Computed values

BiInSeS2 in P21/m
functional: r2SCAN + spin-orbit coupling
remark: The undoped crystal's own electrons and holes change the coefficient by 10 μV/K or more up to 10¹⁸ per cm³ at 900 K, and the second set's often at heavier doping and lower temperature too. Those values hang on the gap, and on giving electrons and holes the same relaxation time. r2SCAN usually makes a gap too narrow. HSE06 gives these bands a gap of 1.35 eV
undoped conductivity over relaxation time (best conducting, 600 K): 0.00065 ×10¹⁸ per Ω m s
undoped conductivity over relaxation time (best conducting, 900 K): 0.034 ×10¹⁸ per Ω m s
undoped conductivity over relaxation time (second, 600 K): 0.00023 ×10¹⁸ per Ω m s
undoped conductivity over relaxation time (second, 900 K): 0.012 ×10¹⁸ per Ω m s
undoped conductivity over relaxation time (third, 600 K): 0.00012 ×10¹⁸ per Ω m s
undoped conductivity over relaxation time (third, 900 K): 0.0059 ×10¹⁸ per Ω m s

Ba3In2P4 in C2/c
functional: r2SCAN + spin-orbit coupling
undoped conductivity over relaxation time (best conducting, 900 K): 0.0010 ×10¹⁸ per Ω m s
undoped conductivity over relaxation time (second, 900 K): 0.00064 ×10¹⁸ per Ω m s
undoped conductivity over relaxation time (third, 900 K): 0.00060 ×10¹⁸ per Ω m s

Sb2OSe2 in C2/m
functional: r2SCAN + spin-orbit coupling
remark: The undoped crystal's own electrons and holes change the coefficient by 10 μV/K or more up to 10¹⁹ per cm³ at 900 K, and the second set's often at heavier doping and lower temperature too. Those values, of which some even have their sign reversed, hang on the gap, and on giving electrons and holes the same relaxation time. r2SCAN usually makes a gap too narrow. HSE06 gives these bands a gap of 1.35 eV
undoped conductivity over relaxation time (best conducting, 600 K): 0.0021 ×10¹⁸ per Ω m s
undoped conductivity over relaxation time (best conducting, 900 K): 0.11 ×10¹⁸ per Ω m s
undoped conductivity over relaxation time (second, 600 K): 0.00025 ×10¹⁸ per Ω m s
undoped conductivity over relaxation time (second, 900 K): 0.012 ×10¹⁸ per Ω m s
undoped conductivity over relaxation time (third, 600 K): 0.00025 ×10¹⁸ per Ω m s
undoped conductivity over relaxation time (third, 900 K): 0.0096 ×10¹⁸ per Ω m s

B2CS in I-42d
functional: r2SCAN + spin-orbit coupling
undoped conductivity over relaxation time (a, 900 K): 0.00056 ×10¹⁸ per Ω m s
undoped conductivity over relaxation time (c, 900 K): 0.00024 ×10¹⁸ per Ω m s

monoclinic Ba2GaSnAs in P2_1/m
functional: r2SCAN + spin-orbit coupling
remark: The undoped crystal's own electrons and holes change the coefficient by 10 μV/K or more up to 10¹⁹ per cm³ at 300 K, up to 10²⁰ at 600 K and up to 10²⁰ at 900 K, and the second set's often at heavier doping and lower temperature too. Those values hang on the gap, and on giving electrons and holes the same relaxation time. r2SCAN usually makes a gap too narrow. HSE06 gives these bands a gap of 0.22 eV
undoped conductivity over relaxation time (third, 300 K): 0.39 ×10¹⁸ per Ω m s
undoped conductivity over relaxation time (third, 600 K): 1.3 ×10¹⁸ per Ω m s
undoped conductivity over relaxation time (third, 900 K): 2.3 ×10¹⁸ per Ω m s

half-Heusler LiInSn
functional: r2SCAN + spin-orbit coupling
remark: The undoped crystal's own electrons and holes change the coefficient by 10 μV/K or more up to 10²⁰ per cm³ at 300 K, up to 10²⁰ at 600 K and up to 10²⁰ at 900 K, and the second set's often at heavier doping and lower temperature too. Those values, of which some even have their sign reversed, hang on the overlap, and on giving electrons and holes the same relaxation time. r2SCAN can close a real gap. HSE06 gives these bands no gap
undoped conductivity over relaxation time (300 K): 34 ×10¹⁸ per Ω m s
undoped conductivity over relaxation time (600 K): 38 ×10¹⁸ per Ω m s
undoped conductivity over relaxation time (900 K): 45 ×10¹⁸ per Ω m s

2H-tungsten disulfide
functional: r2SCAN + spin-orbit coupling
remark: The undoped crystal's own electrons and holes change the coefficient by 10 μV/K or more up to 10¹⁸ per cm³ at 900 K, and the second set's often at heavier doping and lower temperature too. Those values hang on the gap, and on giving electrons and holes the same relaxation time. r2SCAN usually makes a gap too narrow. HSE06 gives these bands a gap of 1.60 eV
undoped conductivity over relaxation time (600 K): 0.00010 ×10¹⁸ per Ω m s
undoped conductivity over relaxation time (900 K): 0.0085 ×10¹⁸ per Ω m s

Ba2ZnBiAs in P21/m
functional: HSE06 + spin-orbit coupling
undoped conductivity over relaxation time (300 K): 3.3e-05 ×10¹⁸ per Ω m s
undoped conductivity over relaxation time (600 K): 0.026 ×10¹⁸ per Ω m s
undoped conductivity over relaxation time (900 K): 0.30 ×10¹⁸ per Ω m s

orthorhombic Ba2MgBi2 in Ibam
functional: HSE06 + spin-orbit coupling
undoped conductivity over relaxation time (a, 300 K): 2.5e-05 ×10¹⁸ per Ω m s
undoped conductivity over relaxation time (a, 600 K): 0.015 ×10¹⁸ per Ω m s
undoped conductivity over relaxation time (a, 900 K): 0.20 ×10¹⁸ per Ω m s
undoped conductivity over relaxation time (b, 300 K): 0.00010 ×10¹⁸ per Ω m s
undoped conductivity over relaxation time (b, 600 K): 0.041 ×10¹⁸ per Ω m s
undoped conductivity over relaxation time (b, 900 K): 0.39 ×10¹⁸ per Ω m s

tetragonal KAgSe in P4/nmm
functional: r2SCAN + spin-orbit coupling
remark: The undoped crystal's own electrons and holes change the coefficient by 10 μV/K or more up to 10¹⁸ per cm³ at 900 K, and the second set's often at heavier doping and lower temperature too. Those values hang on the gap, and on giving electrons and holes the same relaxation time. r2SCAN usually makes a gap too narrow. HSE06 gives these bands a gap of 1.34 eV
undoped conductivity over relaxation time (a, 600 K): 0.00096 ×10¹⁸ per Ω m s
undoped conductivity over relaxation time (a, 900 K): 0.031 ×10¹⁸ per Ω m s
undoped conductivity over relaxation time (c, 600 K): 0.00065 ×10¹⁸ per Ω m s
undoped conductivity over relaxation time (c, 900 K): 0.022 ×10¹⁸ per Ω m s

tetragonal Pt5TlAs in P4/mmm
functional: HSE06 + spin-orbit coupling
undoped conductivity over relaxation time (300 K): 180 ×10¹⁸ per Ω m s
undoped conductivity over relaxation time (600 K): 190 ×10¹⁸ per Ω m s
undoped conductivity over relaxation time (900 K): 190 ×10¹⁸ per Ω m s

monoclinic Y4N2Te2S in C2/m
functional: HSE06 + spin-orbit coupling
undoped conductivity over relaxation time (900 K): 0.00084 ×10¹⁸ per Ω m s

hexagonal CaCuAs in P6_3/mmc
functional: HSE06 + spin-orbit coupling
undoped conductivity over relaxation time (a, 300 K): 0.00042 ×10¹⁸ per Ω m s
undoped conductivity over relaxation time (a, 600 K): 0.11 ×10¹⁸ per Ω m s
undoped conductivity over relaxation time (a, 900 K): 0.96 ×10¹⁸ per Ω m s
undoped conductivity over relaxation time (c, 300 K): 0.00015 ×10¹⁸ per Ω m s
undoped conductivity over relaxation time (c, 600 K): 0.045 ×10¹⁸ per Ω m s
undoped conductivity over relaxation time (c, 900 K): 0.39 ×10¹⁸ per Ω m s

PtSnTe in Pca21
functional: HSE06 + spin-orbit coupling
undoped conductivity over relaxation time (a, 300 K): 0.084 ×10¹⁸ per Ω m s
undoped conductivity over relaxation time (a, 600 K): 1.3 ×10¹⁸ per Ω m s
undoped conductivity over relaxation time (a, 900 K): 4.2 ×10¹⁸ per Ω m s
undoped conductivity over relaxation time (b, 300 K): 0.078 ×10¹⁸ per Ω m s
undoped conductivity over relaxation time (b, 600 K): 1.2 ×10¹⁸ per Ω m s
undoped conductivity over relaxation time (b, 900 K): 3.9 ×10¹⁸ per Ω m s

triclinic BaAgF5 in P-1
functional: r2SCAN + spin-orbit coupling
remark: The undoped crystal's own electrons and holes change the coefficient by 10 μV/K or more up to 10¹⁸ per cm³ at 900 K, and the second set's often at heavier doping and lower temperature too. Those values hang on the gap, and on giving electrons and holes the same relaxation time. r2SCAN usually makes a gap too narrow. HSE06 gives these bands a gap of 2.98 eV
undoped conductivity over relaxation time (900 K): 0.0014 ×10¹⁸ per Ω m s

orthorhombic rhodium silicide (RhSi) in Pnma
functional: r2SCAN + spin-orbit coupling
remark: The undoped crystal's own electrons and holes change the coefficient by 10 μV/K or more up to 10²¹ per cm³ at 300 K, up to 10²¹ at 600 K and up to 10²¹ at 900 K, and the second set's often at heavier doping and lower temperature too. Those values, of which some even have their sign reversed, hang on the overlap, and on giving electrons and holes the same relaxation time. HSE06 gives these bands no gap
undoped conductivity over relaxation time (c, 300 K): 93 ×10¹⁸ per Ω m s
undoped conductivity over relaxation time (c, 600 K): 93 ×10¹⁸ per Ω m s
undoped conductivity over relaxation time (c, 900 K): 94 ×10¹⁸ per Ω m s

monoclinic InSbS4 in P2/m
functional: HSE06 + spin-orbit coupling
undoped conductivity over relaxation time (best conducting, 600 K): 0.00021 ×10¹⁸ per Ω m s
undoped conductivity over relaxation time (best conducting, 900 K): 0.013 ×10¹⁸ per Ω m s
undoped conductivity over relaxation time (second, 600 K): 0.00015 ×10¹⁸ per Ω m s
undoped conductivity over relaxation time (second, 900 K): 0.012 ×10¹⁸ per Ω m s
undoped conductivity over relaxation time (third, 600 K): 4.9e-05 ×10¹⁸ per Ω m s
undoped conductivity over relaxation time (third, 900 K): 0.0037 ×10¹⁸ per Ω m s

monoclinic Ag2SiSe3 in P2_1/c
functional: r2SCAN + spin-orbit coupling
remark: The undoped crystal's own electrons and holes change the coefficient by 10 μV/K or more up to 10¹⁸ per cm³ at 900 K, and the second set's often at heavier doping and lower temperature too. Those values hang on the gap, and on giving electrons and holes the same relaxation time. r2SCAN usually makes a gap too narrow. HSE06 gives these bands a gap of 1.68 eV
undoped conductivity over relaxation time (900 K): 0.0083 ×10¹⁸ per Ω m s

monoclinic SrP2 in P2_1/c
functional: r2SCAN + spin-orbit coupling
remark: The undoped crystal's own electrons and holes change the coefficient by 10 μV/K or more up to 10¹⁸ per cm³ at 900 K, and the second set's often at heavier doping and lower temperature too. Those values hang on the gap, and on giving electrons and holes the same relaxation time. r2SCAN usually makes a gap too narrow. HSE06 gives these bands a gap of 1.44 eV
undoped conductivity over relaxation time (600 K): 0.00021 ×10¹⁸ per Ω m s
undoped conductivity over relaxation time (900 K): 0.011 ×10¹⁸ per Ω m s

monoclinic Ge3AsP2 in C2/m
functional: HSE06 + spin-orbit coupling
undoped conductivity over relaxation time (600 K): 0.00024 ×10¹⁸ per Ω m s
undoped conductivity over relaxation time (900 K): 0.015 ×10¹⁸ per Ω m s

trigonal NaNiIO6 in P312
functional: r2SCAN + spin-orbit coupling
remark: The holes are so heavy that they may hop rather than move in bands, which the calculation assumes
undoped conductivity over relaxation time (900 K): 0.00027 ×10¹⁸ per Ω m s

orthorhombic AgSnSbS4 in Imma
functional: HSE06 + spin-orbit coupling
undoped conductivity over relaxation time (300 K): 0.00079 ×10¹⁸ per Ω m s
undoped conductivity over relaxation time (600 K): 0.13 ×10¹⁸ per Ω m s
undoped conductivity over relaxation time (900 K): 0.91 ×10¹⁸ per Ω m s

tetragonal NbGa3 in I4/mmm
functional: r2SCAN + spin-orbit coupling
remark: The undoped crystal's own electrons and holes change the coefficient by 10 μV/K or more up to 10²¹ per cm³ at 300 K, up to 10²¹ at 600 K and up to 10²¹ at 900 K, and the second set's often at heavier doping and lower temperature too. Those values, of which some even have their sign reversed, hang on the overlap, and on giving electrons and holes the same relaxation time. HSE06 gives these bands no gap
undoped conductivity over relaxation time (300 K): 82 ×10¹⁸ per Ω m s
undoped conductivity over relaxation time (600 K): 85 ×10¹⁸ per Ω m s
undoped conductivity over relaxation time (900 K): 90 ×10¹⁸ per Ω m s

cubic ZnIr2Se4 in Fd-3m
functional: r2SCAN + spin-orbit coupling
remark: The undoped crystal's own electrons and holes change the coefficient by 10 μV/K or more up to 10¹⁸ per cm³ at 600 K and up to 10¹⁹ at 900 K, and the second set's often at heavier doping and lower temperature too. Those values, of which some even have their sign reversed, hang on the gap, and on giving electrons and holes the same relaxation time. r2SCAN usually makes a gap too narrow. HSE06 gives these bands a gap of 1.59 eV
undoped conductivity over relaxation time (600 K): 0.0041 ×10¹⁸ per Ω m s
undoped conductivity over relaxation time (900 K): 0.12 ×10¹⁸ per Ω m s